Computed values

transition-state theory on HSE06-D3(BJ)//r2SCAN+rVV10 predicts that dicarbonyl(cyclopentadienyl)(ethyl)ruthenium adsorbed on a full inhibitor layer of (dimethylamino)trimethylsilane (bound by SiMe3(NMe2) + H* → SiC3H9* + C2H7N; 2.8 per nm²) on amorphous SiO2 with 4.1 OH per nm² (1.45 nm² cell, gas at 10 Pa) (remark: not checked against measurements; one patch of a glass that a learned potential made; the slab has a lower form; with estimated vibrations) has a log₁₀ of the equilibrium fractional surface coverage of the undissociated molecule at 250 °C, reactions excluded of -8.9.